First-principles data

| compound | case | theory | quadrupole coupling constant C_Q(²⁷Al) [MHz] | N↑ − N↓ in the atom's Voronoi cell [electrons] |
|---|---|---|---|---|
| AlN (aluminum nitride) | B_Al–Ca_Al center, charge 0, spin 1/2, about Cs symmetry, nucleus: Al with 4 N at 1.88 to 1.90 Å, 4.59 Å from the atom with the most spin, mean of 2 alike | r²SCAN on HSE06 geometries | 0.99 | 0.004 |